AuBi (space group Fm-3m, #225)
functional: HSE06 hybrid DFT
remark: doubtful: it includes the strain energy of another functional's geometry
formation energy from the elements: 0.1 eV/atom

AsSCl (space group P3m1, #156)
functional: HSE06+D3(BJ)
calculated band gap: 2.0 eV

FrAuI2Cl (space group I4/mmm, #139), (1 0 0) slab, 8.1 Å film
functional: HSE06 hybrid DFT
valence band maximum below the vacuum level: 6.5 eV

SrScP (space group P4/nmm, #129), B at the P position, 1 in 8
functional: r2SCAN+rVV10
D(E) averaged from about 0.4 eV below to about 0.4 eV above EF: 0.713 states/eV per atom